At the RPA level, gold(III) chloride (AuCl3) [P21/c] (using the r2SCAN-rVV10 relaxed structure) shows a formation energy per atom of -0.3 eV/atom. In the lab, AuCl3 (P21/c) shows a formation enthalpy of -28.3 kcal/mol (298 K).
At the PBEsol level, orthorhombic lanthanum gallate [Pnma] shows a formation energy per atom of -2.8 eV/atom.
According to RPA, CeIr2 [Fd-3m] (based on the r2SCAN crystal structure) has a formation energy per atom of -0.8 eV/atom.
At the r2SCANh level, HI3O9Sr [P21/c] shows a formation energy per atom of -0.9 eV/atom.
At the PET-OMATPES (a learned potential that was trained on r2SCAN), at its own relaxed structure and not DFT's level, gamma′-Ni3Al [Pm-3m] shows a formation energy per atom of -0.4 eV/atom. Experiment gives Ni3Al (Pm-3m) a formation enthalpy of -153.1 kJ/mol.
According to r2SCAN, Ge3NiY [Cmmm] has a formation energy per atom of -0.6 eV/atom.
According to PBEsol, marcasite iron ditelluride has a formation energy per atom of -0.2 eV/atom. Experimentally, FeTe2 (Pnnm) has a formation enthalpy of -17.3 kcal/mol (ε, 298 K).
At the PBE level, YbCd6 [I23] shows a formation energy per atom of -0.2 eV/atom.